Calculated properties

[optB86b-vdW] Li2OsFeN6 (R-3), at 4 GPa: N(E) within ~0.2 eV of E_F = 0.628 states/eV per atom, degree of spin polarisation around E_F = 21.35 %, maximum local spin moment = 0.733 Bohr magnetons
[DFT (PBE)] HfZr (P-6m2), at 3 GPa: N(E) within ~0.2 eV of E_F = 0.894 states/eV per atom, average v_F = 3.103 10⁵ m/s
[vdW-DF] FeMnSSe (R3m), -1.2% biaxial strain in the (10-10) plane: N(E) within ~0.2 eV of E_F = 0.452 states/eV per atom, average v_F = 3.042 10⁵ m/s, degree of spin polarisation around E_F = 53.44 %, maximum local spin moment = 3.630 Bohr magnetons
[DFT (PBE)] ZrTiInN (No. 187), (0001) biaxial strain, ε = -0.75%: N(E) within ~0.2 eV of E_F = 0.489 states/eV per atom, E_strain = 1.361 meV atom⁻¹, mean in-plane normal stress in the tension-positive convention = -1.880 GPa
[SCAN] Ru5Pt3 (No. 187), (0001) in-plane biaxial strain of +2.4%, no out-of-plane cell relaxation: N(E) within ~0.2 eV of E_F = 1.133 states/eV per atom
[DFT (PBEsol)] ReRhPdSn (No. 216), at 15 GPa: N(E) within ~0.2 eV of E_F = 1.054 states/eV per atom, average v_F = 2.632 10⁵ m/s
[DFT (PBEsol)] WMoGeSi3 (Amm2) (remark: doubtful): N(E) within ~0.2 eV of E_F = 0.104 states/eV per atom
[DFT (PBEsol)] NbTiN2 (P-6m2): N(E) within ~0.2 eV of E_F = 0.615 states/eV per atom, average v_F = 2.442 10⁵ m/s
[DFT (PBE)] VSn2S6, sheet (remark: doubtful): N(E) within ~0.2 eV of E_F = 0.422 states/eV per atom
[DFT (PBEsol)] MnPtTe2 (No. 51), uniaxial strain ε = -1% along [100]: N(E) within ~0.2 eV of E_F = 0.722 states/eV per atom, degree of spin polarisation around E_F = -16.75 %, maximum local spin moment = 3.077 Bohr magnetons, E_strain = 0.846 meV atom⁻¹, σ (uniaxial, tension positive) = -1.185 GPa
[DFT (PBEsol)] Sn3P2 (No. 224) (remark: doubtful: the k-mesh, or the interpolation on it, may be too coarse): N(E) within ~0.2 eV of E_F = 0.307 states/eV per atom
[DFT (PBEsol)] CePdAs (No. 194) (remark: doubtful): N(E) within ~0.2 eV of E_F = 2.143 states/eV per atom